According to DFT-r2SCAN, O vacancy near the amorphous HfO₂/amorphous InGa₃Zn₂O₈ interface (0.7 Å into the amorphous InGa3Zn2O8 from interface 2, total charge +1, reaction: H in the O vacancy → the vacancy + H on a nearby anion) (remark: one path at one site in one model; may include a change elsewhere in the stack; not checked against measurements) has a forward barrier of 1.08 eV.
At the B3LYP-D4/C-PCM with no outer waters level, [Ru(C₄H₅NO₄)(H₂O)₃]+ (solvent: water) (octahedral, doublet, ligand bound by 1 amine N and 2 carboxyl O; ligand, in any protonation state: L-aspartate) shows a highest harmonic wavenumber of 3795 cm-1.
According to DFT-r2SCAN, crystalline InGaZnO₄ (R3m) containing 7.7×10²⁰ cm⁻³ of substitutional Mg on 6.25% of the Zn positions (crystal with Ga and Zn in separate layers, periodic array of neutral dopants, at the undoped r2SCAN lattice, no spin-orbit coupling) (remark: not checked against measurements) has a shift of the valence band edge on doping (aligned at the host's cores) of -0.035 eV, a spectral weight kept by the valence band edge of 95 %, a share of the valence band edge on Mg of 0.1 %, a shift of the conduction band edge on doping (aligned at the host's cores) of 0.021 eV, a spectral weight kept by the conduction band edge of 100 % and a share of the conduction band edge on Mg of 0.2 %.
At the rev-vdW-DF2 level, the conversion of adsorbed RuCl₂(CO)₃ and adsorbed zinc into adsorbed RuCl(CO)₃ and adsorbed ZnCl on Ru(0001) (remark: this method puts whole depositions too far uphill) shows a reaction energy (each species adsorbed separately) of -0.26 eV.